DFT results

amorphous Si3N4 with surface densities of 4.3 NH2 and 4.3 NH per nm², reaction N-H* + MoO2(acac)2 → N-MoO(OH)(acac)2* (MoO2(acac)2 = bis(acetylacetonato)dioxomolybdenum), simulation cell cross-section 2.33 nm²
functional: rev-vdW-DF2//r2SCAN+rVV10
remark: r2SCAN+rVV10 missed its lab check on barriers; its edge-sharing tetrahedra may be unusually reactive; one patch of a glass that a learned potential made; the slab has a lower form
activation energy from the adsorbed state: 0.85 eV
apparent barrier (transition state vs. separated reactants): -0.16 eV

clean Si0.75Ge0.25(001)-2×1, reaction Si2H6(g) → Si2H5* + H* (dissociative adsorption) at the two atoms of one dimer (bare Si and bare Si), 2.41 nm² cell
functional: rev-vdW-DF2//r2SCAN+rVV10
remark: r2SCAN+rVV10 missed its lab check on barriers; one random arrangement of the alloy
activation barrier relative to the adsorbed state: 0.28 eV
apparent activation energy (TS relative to the separated reactants): -0.31 eV
backward reaction barrier: 1.92 eV
ΔE‡_overall, largest rise from any state to a subsequent one: 0.28 eV

amorphous HfO2 film surface with an areal OH density of 6.7/nm², reaction C3H9OSi* + H* → C3H10OSi at a full inhibitor layer of (dimethylamino)trimethylsilane (bound by SiMe3(NMe2) + H* → SiC3H9* + C2H7N; 2.5 per nm²), simulation cell cross-section 1.19 nm²
functional: rev-vdW-DF2//r2SCAN+rVV10
remark: r2SCAN+rVV10 missed its lab check on layers' densities and losses; one patch of a glass that a learned potential made
kinetic barrier: 0.73 eV
ΔEr (products adsorbed on the surface): 0.72 eV
ΔE_rxn (separated products): 2.02 eV
energy required to desorb the gaseous product: 1.30 eV

W(110) with 3.5 Cl per nm² on its terrace, etch step *WO + *Cl → WOCl(g) (the W is an adatom, and takes Cl from the terrace), 1.13 nm² cell
functional: rev-vdW-DF2//r2SCAN+rVV10
remark: not checked against measurements
forward activation energy: 0.50 eV
barrier for the reverse step, starting from the adsorbed products: 1.19 eV

α-cristobalite SiO2(101) with 4.9 single silanols per nm², reaction O-Hf(C5H5)(NMe2)2* + iPrOH → O-Hf(C5H5)(NMe2)(OiPr)* + HNMe2 (co-reactant's ligand exchange; following O-H* + HfCp(NMe2)3 → O-Hf(C5H5)(NMe2)2* + HNMe2; the grafted Hf is bonded to one O of the surface), 1.63 nm² cell
functional: RPBE//r2SCAN+rVV10
remark: r2SCAN+rVV10 missed its lab check on barriers; a higher saddle may lie on the way; a lower path may exist
activation barrier relative to the adsorbed state: 1.18 eV
apparent activation energy (TS relative to the separated reactants): 1.01 eV

otherwise hydrogen-terminated Si(001) 2x1 surface with non-rebonded SB-type steps, reaction SiHCl3(g) → SiHCl2* + Cl* (dissociative adsorption) at two neighbouring atoms of a step's edge (bare Si and bare Si), periodic surface cell, 4.73 nm²
functional: r2SCAN+rVV10
remark: this method missed its lab check on barriers; a higher saddle may lie on the way; a spin crossing wasn't calculated
activation barrier relative to the adsorbed state: 0.63 eV
apparent activation energy (TS relative to the separated reactants): 0.25 eV
backward reaction barrier: 2.58 eV
ΔE‡_overall, largest rise from any state to a subsequent one: 0.63 eV

amorphous Al2O3 film surface with an areal OH density of 7.2/nm², reaction O-H* + Ru(dmbd)(CO)3 → O-Ru(CO)3(dmbd·H)* (Ru(dmbd)(CO)3 = tricarbonyl(2,3-dimethylbutadiene)ruthenium), simulation cell cross-section 1.11 nm²
functional: optB88-vdW//r2SCAN+rVV10
remark: r2SCAN+rVV10 missed its lab check on barriers; a lower path may exist; one patch of a glass that a learned potential made; the slab has a lower form
activation energy from the adsorbed state: 1.24 eV
apparent barrier (transition state vs. separated reactants): 0.11 eV

Cu2O(100) surface bearing 5.6 bridging OH groups per nm², representing the native oxide of copper, reaction Ta(NMe2)5 → Ta(NMe2)4* + NMe2* (with further changes of bonds; Ta(NMe2)5 = pentakis(dimethylamido)tantalum), simulation cell cross-section 1.43 nm²
functional: r2SCAN+rVV10
remark: this method missed its lab check on barriers; the saddle may be that of another motion
activation energy from the adsorbed state: 0.62 eV
apparent barrier (transition state vs. separated reactants): -0.61 eV

bare TiN(100), reaction Ru(C6H6)(chd) → Ru(chd)* + C6H6* (and then C6H6 leaves to the gas; Ru(C6H6)(chd) = (benzene)(1,3-cyclohexadiene)ruthenium), 1.16 nm² cell
functional: RPBE//r2SCAN+rVV10
remark: r2SCAN+rVV10 missed its lab check on barriers; a higher saddle may lie on the way; the adsorbed molecule has a nearly broken bond
activation energy from the adsorbed state: 0.32 eV

bare (0001) face of ruthenium, reaction C3H7ClSi* → C3H7* + ClSi* at a full inhibitor layer of trichloro(propyl)silane (bound by Si(nPr)Cl3 → SiC3H7Cl* + 2 Cl*; 1.3 per nm²), simulation cell cross-section 1.57 nm²
functional: r2SCAN+rVV10
remark: this method missed its lab check on layers' densities and losses; a higher saddle may lie on the way; an unconfirmed saddle
kinetic barrier: 0.76 eV

Si0.5Ge0.5(100), with OH on each dimer's Si and H on its Ge, on alternate sides of the row, etch step (*Ge)(*GeH)(*Si)Si(OH) + H2O(g) → (*Ge)(*GeH)Si(OH)2 + *SiH (H2O breaking the Si-Si back bond), at the Si that starts bonded to O at 1.66, Si at 2.36, Ge at 2.40 and Ge at 2.47 Å, whose 2.36 Å bond breaks, 1.22 nm² cell
functional: rev-vdW-DF2//r2SCAN+rVV10
remark: r2SCAN+rVV10 missed its lab check on barriers; one random arrangement of the alloy
activation barrier relative to the adsorbed reactants: 1.64 eV
E(TS) − E(separated reactants): 0.99 eV
ΔE‡_rev: 1.53 eV

otherwise H-covered AlN(0001)-2×2 with N adatoms, reaction NH2* + H* → NH3(g) (recombinative desorption) at an adatom and the nearest rest atom (N-H and Al-NH2), 1.00 nm² cell
functional: r2SCAN+rVV10
remark: this method missed its lab check on barriers
reaction barrier: 2.08 eV
ΔE‡_rev (adsorbed products → TS): 0.19 eV
overall energy barrier including desorption (largest rise from any state to a subsequent one): 3.74 eV